Calculated properties

According to evGW0@PBEsol, Cs2TlVSe4 in I-42m (at 1 GPa) has a calculated band gap E_g of 3.33 eV.

At the mBEEF level, Pb2CGe in R3m shows a density of states N(E) averaged over approximately E_F ± 0.2 eV of 0.225 states/eV per atom.

According to DFT-PBEsol, AgPbSeI in R3m has a calculated band gap E_g of 1.00 eV.

At the DFT-PBEsol level, monoclinic wolframite ScNbO4 ((001) plane strained biaxially by +2%) (remark: without LO-TO splitting) shows a highest phonon wavenumber at q = 0 (without LO–TO splitting) of 787 1/cm.

According to DFT-HSE06, NaBa2AgBr6 in R3 has a calculated band gap E_g of 4.38 eV.

At the DFT-r2SCAN level, Co3PtN in Pm-3m ((001) plane strained biaxially by -2%) shows a cell volume per atom of 10.6 Å³ per atom.

According to DFT-r2SCAN, YLuPdZnO6 in R3 has a ΔH_f of -2.36 eV atom⁻¹.

At the DFT-PBEsol level, Ba2CuPdSn6 in Amm2 shows a longitudinal sound velocity v_l (polycrystalline) of 3.661 km/s, a speed of sound (shear waves, polycrystal) of 1.988 km/s and a θ_D from elastic constants of 222.3 K.

At the DFT (LDA) level, ZnHfO3 in R3c (under uniaxial strain of +1.5% in the [1-100] direction) shows a mean electronic dielectric constant ε_∞ of 4.740 and a polarization-averaged long-wavelength refractive index of 2.177.

At the r2SCAN0 level, ZnGaAlSe3Te in P1 shows a calculated min. direct gap of 3.496 eV.

According to r2SCAN+D3(BJ), SiCl3 in R-3 (2 GPa) (remark: without LO-TO splitting) has a highest phonon wavenumber at q = 0 (without LO–TO splitting) of 635 1/cm.

According to DFT-PBEsol, InGaB3P5 in Cm has a ΔH_f of -0.14 eV atom⁻¹.

At the MACE-MPA-0 (machine-learned potential) level, Sr5In in R32 shows a ΔH_f of -0.03 eV atom⁻¹.

When BaTiO3 (tetragonal, P4mm) is measured, the smallest direct gap is 3.13 eV (single crystal, 298 K, from k^2 extrapolation, optical absorption edge). According to GW (G0W0@HSE06), rhombohedral BaTiO3 in R3m has a calculated min. direct gap of 4.601 eV.

At the DFT-HSE06 level, ordered Sn0.25Ge0.75Se0.75Te0.25 in Pm (under biaxial strain of -2.4% in the (001) plane, other dimensions fixed) shows a calculated min. direct gap of 0.866 eV.

According to B3PW91, ordered In0.6Ga0.4P0.4Sb0.6 in R3m (under uniaxial strain of +1% in the [0001] direction) (remark: doubtful: the run may have ended in a false, metastable or unconverged electronic or spin state) has a calculated min. direct gap of 0.472 eV.